Computed values

Crystal	Case	Theory	Result
intermediate of the gas-phase ligand exchange NbH3Cp2 + AlH3 → NbH4Cp + AlH2Cp	singlet, with both the old and the new bonds	ωB97X-D3(BJ)	Al–C separation for the bond created by the reaction 2.25 Å; Mayer bond index of the Al-C bond that the reaction creates 1.76
Al(CH3)2Cl···(CH3)3CNH2 reactant complex on the gas-phase protonolysis pathway to Al((CH3)3CNH)(CH3)Cl + CH4	singlet	ωB97X-D3(BJ)	Al–C separation for the bond that undergoes scission in the reaction 1.96 Å; MBO(Al–C) for the bond broken during the reaction 1.07; H–N separation for the bond that undergoes scission in the reaction 1.02 Å; MBO(H–N) for the bond broken during the reaction 0.94; Al–N separation for the bond created by the reaction 2.05 Å; Mayer bond index of the Al-N bond that the reaction creates 0.53
intermediate of the gas-phase ligand exchange Mo(CH2CHCH2)Cp(CO)2 + Al(CH3)3 → Mo(CH3)Cp(CO)2 + Al(CH2CHCH2)(CH3)2	singlet, with both the old and the new bonds	ωB97X-D3(BJ)	Al–C separation for the bond created by the reaction 2.19 Å; Mayer bond index of the Al-C bond that the reaction creates 0.67
the reactant complex of the gas-phase protolysis Al(CH3)2Cl + CH3CH2OH → Al(CH3CH2O)(CH3)Cl + CH4	singlet	ωB97X-D3(BJ)	Al–C separation for the bond that undergoes scission in the reaction 1.96 Å; MBO(Al–C) for the bond broken during the reaction 1.06; H–O separation for the bond that undergoes scission in the reaction 0.97 Å; MBO(H–O) for the bond broken during the reaction 0.93; Al–O separation for the bond created by the reaction 1.97 Å; Mayer bond index of the Al-O bond that the reaction creates 0.47
intermediate of the gas-phase ligand exchange Sc(MeCp)3 + Al(CH3)3 → Sc(MeCp)2(CH3) + Al(MeCp)(CH3)2	singlet, with both the old and the new bonds	ωB97X-D3(BJ)	Al–C separation for the bond created by the reaction 2.14 Å; Mayer bond index of the Al-C bond that the reaction creates 0.71
the transition state of the gas-phase protolysis Al(CH3)2Cl + PH3 → Al(CH3)(PH2)Cl + CH4	singlet path	ωB97X-D3(BJ)	length of the breaking Al–C bond 2.08 Å; Al-C Mayer bond order (breaking bond) 0.70; length of the breaking H–P bond 1.78 Å; H-P Mayer bond order (breaking bond) 0.44; r(Al–P) for the bond being formed 2.47 Å; MBO of the forming Al–P bond 0.58
reactant complex of the gas-phase ligand exchange Rh(CH2CHCH2)3 + Al(N(CH3)2)3 → Rh(CH2CHCH2)2(N(CH3)2) + Al(CH2CHCH2)(N(CH3)2)2	singlet	ωB97X-D3(BJ)	Al–C separation for the bond created by the reaction 3.62 Å; Mayer bond index of the Al-C bond that the reaction creates 0.05
encounter complex in the gas-phase protolytic reaction of AlH(CH3)(OH) with H2O yielding AlH(OH)2 and CH4	singlet	ωB97X-D3(BJ)	Al–C separation for the bond that undergoes scission in the reaction 1.95 Å; MBO(Al–C) for the bond broken during the reaction 1.06; H–O separation for the bond that undergoes scission in the reaction 0.98 Å; MBO(H–O) for the bond broken during the reaction 0.93; Al–O separation for the bond created by the reaction 2.02 Å; Mayer bond index of the Al-O bond that the reaction creates 0.46